First-principles data

Q: What does GGA-PBEsol give for BaSrFeBiO6 [F-43m] (+1.2% biaxial strain in the (001) plane) (remark: not the ground state)?
A: The volume is 13.9 Å3/atom.

Task: estimate the SevenNet-0+D3(BJ) (machine-learned potential) result for AlGaSe3 [Cm, no. 8].
Answer: formation energy -0.65 eV per atom

Task: estimate the GGA-PBE result for Al2CuNi [P4/mmm, no. 123] (+1% biaxial strain in the (100) plane).
Answer: volume 12.8 Å3/atom

Task: estimate the r2SCAN meta-GGA result for sodium zinc orthosilicate [Pc, no. 7].
Answer: effective mass of electrons 0.43 m_e